Simulation summary

[PBEsol] Ba6MoWO12 (R-3): ΔE_f = -2.7 eV atom⁻¹
[LDA] PbPtO4 (P2/m) (remark: doubtful: it includes the strain energy of another functional's geometry): ΔE_f = -1.0 eV atom⁻¹
[MS2] BaSrPb2O6 (Imm2) (remark: doubtful: it includes the strain energy of another functional's geometry): ΔE_f = -1.9 eV atom⁻¹
[HSE06] HfRh2Co (P4/mmm): ΔE_f = -0.9 eV atom⁻¹